formula & symmetry & functional & result \\
\hline
RbIn₃Cr₂O₁₄H₆ & #166 & r2SCAN meta-GGA & mean phonon frequency (Rb) 88 cm-1; mean phonon frequency (In) 164 cm-1; mean phonon frequency (Cr) 446 cm-1; mean phonon frequency (O) 426 cm-1; mean phonon frequency (H) 1648 cm-1 \\
AgF₂ & #60 & r²SCAN+rVV10 & mean phonon frequency (Ag) 143 cm-1; mean phonon frequency (F) 260 cm-1 \\
Li2ZnGeO4 & Pmn21 & r2SCAN meta-GGA & mean phonon frequency (Li) 438 cm-1; mean phonon frequency (Zn) 186 cm-1; mean phonon frequency (Ge) 296 cm-1; mean phonon frequency (O) 470 cm-1 \\
Ni₂SrTeO₆ & #146 & r²SCAN+U & mean phonon frequency (Sr) 150 cm-1; mean phonon frequency (Ni) 201 cm-1; mean phonon frequency (Te) 259 cm-1; mean phonon frequency (O) 441 cm-1 \\